DFT results

crystal, symmetry, system, method, result
orthorhombic CaLaIrIn, Amm2, -, hybrid DFT (HSE06), V/N 27 Å³/atom
trigonal InGa₂N₃, P3m1, at the lattice parameters of InAl₂N₃, SCAN0, calculated minimum vertical band gap 2.854 eV
tetragonal SrAgLaIn, P4mm, at the lattice parameters of SrMgLaIn, DFT (r2SCAN), density of states N(E) averaged over approximately E_F ± 0.2 eV 0.746 states/eV per atom; unscreened plasma energy averaged over polarisation directions 3.104 eV; ω_p (basal plane) 3.556 eV; intraband plasma energy for polarisation parallel to the c axis 1.903 eV; directionally averaged resistivity–mean free path product 20.94 10⁻¹⁶ Ω m²; basal-plane ρλ 16.33 10⁻¹⁶ Ω m²
trigonal InGaSSe, P3m1, (0001) plane strained biaxially by +0.75%, DFT (LDA), strain-induced change in total energy 0.732 meV per atom; average in-plane stress (tensile positive) 0.684 GPa
monoclinic VBiO₅, C2/c, (001) plane strained biaxially by +0.75%, hybrid DFT (HSE06), calculated E_g 2.2 eV
orthorhombic CsCoS₂, Immm, "ε_[001] = -3.6%, uniaxial", DFT (r2SCAN), cell parameter a 5.419 Å; cell parameter along the b axis 7.244 Å; cell parameter along the c axis 11.71 Å; volumetric mass density 3.699 g/cm³; average nearest-neighbor distance ⟨d_NN⟩ 2.524 Å; minimum distance from Cs to its nearest neighbors 3.441 Å
tetragonal YPdRhGe₂, I4̄m2, -, hybrid DFT (HSE06), ΔE_f -1.0 eV/atom
triclinic BeZn₃Cd₂S₄Se₂, P1, -, hybrid DFT (HSE06), isotropic aggregate V_P 4.816 km s⁻¹; transverse sound velocity v_t of the polycrystalline aggregate 2.519 km s⁻¹; θ_D from the mean sound velocity 302.0 K
monoclinic MgSnO₃, P2₁/m, "ε_[010] = -2.4%, uniaxial", rigid-ion Morse (force field), lowest ω_opt(Γ) (< 0 if imaginary) 96.56 1/cm
trigonal Ta₃TiC₂Sn₂, P3m1, -, TM, V/N 15 Å³/atom
tetragonal RuIr, P4/nmm, at the lattice parameters of RuNi, hybrid DFT (HSE06), calculated E_g 0.0 eV
tetragonal CoNi₂Cu, P4/mmm, at the lattice parameters of CoPt₂Cu, DFT (LDA), net magnetic moment μ 0.7 Bohr magnetons per atom